Computed values

Calculations on HgSb2 (I41/amd) with r2SCAN (remark: doubtful) yield a DOS near E$_{F}$ (about ±0.2 eV) of 0.349 states/eV per atom. Calculations on Ge substituting for C in Yb3InC (Pm-3m) (1 in 7) with r2SCAN (remark: doubtful) yield an a-axis length of 4.967 Å and a ⟨d$_{NN}$⟩ (dopant site, 6-fold coordination) of 2.716 Å. With HSE06, we obtain for Cs$_{2}$AgAuCl$_{2}$Br$_{4}$ (I4/mmm) an average electron effective mass of 0.53 m_e. With r2SCAN+rVV10, we obtain for Cd on the vanadium site ($\mathrm{Cd_{V}}$) in MgVO$_{3}$ (Cmcm) (substituted fraction x = 1/8) a M$_{tot}$ per cell of 5 μB and a largest local magnetic moment (spin contribution) of 0.801 μB. Calculations on vanadium on the Ti site in Sr$_{3}$Ti$_{2}$RuO$_{9}$ (Cmmm) (substituted fraction x = 1/4) with LDA yield a DOS near E$_{F}$ (about ±0.4 eV) of 0.261 states/eV per atom, a spin polarization around the Fermi energy of -5.33 %, a M$_{tot}$ per cell of 0.997 μB and a largest local magnetic moment (spin contribution) of 0.356 μB. Calculations on Nb$_{2}$Co$_{2}$GaSb (I$\bar{4}$2d) with r2SCAN yield an a-axis length of 5.817 Å and a unit-cell parameter c of 11.60 Å. With r2SCAN, we obtain for the (010) surface of WInO4 (P21/c) (7.2 Å film) a workfunction of 5.30 eV. With PET-OMat-S (machine-learned potential), we obtain for a neutral Si vacancy (site 4 of 5) in Ru8GeSi7 (P4/mmm) (32-atom cell, from the pure elements) a ΔE$_{f}$ of 1.56 eV. Calculations on the (100) surface of LaZn4 (Cmcm) (6.2 Å film) with HSE06 (remark: doubtful: it includes the strain energy of another functional's geometry) yield a surface energy σ of 1.05 J/m^2. Calculations on a slab model of the (100) surface of NbIr$_{2}$Cu (thickness ≈ 8 Å, indexed as {110} in the underlying tetragonal cell) with HSEsol+SOC yield a calculated band gap of 0.00 eV. Calculations on ordered W$_{0.125}$Mo$_{0.875}$ (R$\bar{3}$m) with r2SCAN+SOC yield a DOS near E$_{F}$ (about ±0.4 eV) of 0.596 states/eV per atom. With r2SCAN, we obtain for a MgLaCu$_{2}$Ga$_{2}$(11$\bar{2}$0) slab (P$\bar{3}$m1) (8.5 Å thick layer) a surface energy σ of 1.20 J/m^2. Calculations on a neutral Se-on-S antisite defect ($\mathrm{Se_{S}}$) (site 1 of 4) in ordered SnS$_{1.6}$Se$_{0.4}$ (P$\bar{3}$m1) (45-site supercell, all Δμ = 0 relative to the elemental phases) with r2SCAN+rVV10 yield a ΔE$_{f}$ of 0.25 eV. With PBEsol, we obtain for CaNi$_{2}$Cu$_{4}$ (I4/mmm) a softest optical mode frequency at q = 0 (negative if unstable) of 111.3 cm-1. With PBEsol, we obtain for Ga on the Al site ($\mathrm{Ga_{Al}}$) (next to 3 Ni and 3 Pd) in Zr$_{2}$PdNi$_{3}$Al$_{2}$ (P3m1) (substituted fraction x = 1/8) a DOS near E$_{F}$ (about ±0.4 eV) of 0.616 states/eV per atom. With r2SCAN, we obtain for Rh substituting for Ni in NiSi2 (Fm-3m) (1 in 8) a DOS near E$_{F}$ (about ±0.4 eV) of 0.246 states/eV per atom.